{"formula": "Na8 P4 V1", "sg": "Fd-3m, no. 227", "xc": "DFT-PBE", "energy of formation [eV/atom]": -0.41}